Calculated properties

Within DFT (r2SCAN), a Ca dopant on a Sr site in SrPdSn$_{3}$ (I4mm) (1 of 5 replaced) is found to have a lattice constant a of 4.801 Å, a lattice constant c of 11.37 Å, a mean distance from the doped site to its 17 nearest neighbours of 3.698 Å and a change in volume per atom of -0.554 %.
TaWSSe$_{3}$ (Cm) was studied in rVV10, where its lattice constant a equals 26.49 Å, its lattice constant b equals 3.390 Å and its lattice constant c equals 5.879 Å.
A Cl dopant on a Br site in vacancy-ordered double perovskite Cs$_{2}$TeBr$_{6}$ (Fm$\bar{3}$m) (1 of 24 replaced) was studied in DFT (r2SCAN), where its lattice constant a equals 11.05 Å, its mean distance from the doped site to its nearest neighbour equals 2.562 Å and its change in volume per atom equals -0.557 %.
Within DFT-PBEsol, Ta substituting for Hf (site 2 of 2) in TiHf2NbO8 (Pmm2) (1 in 4) is found to have a lattice constant a of 3.898 Å, a lattice constant b of 3.986 Å, a lattice constant c of 9.742 Å, a mean distance from the doped site to its 6 nearest neighbours of 1.993 Å and a change in volume per atom of -1.448 %.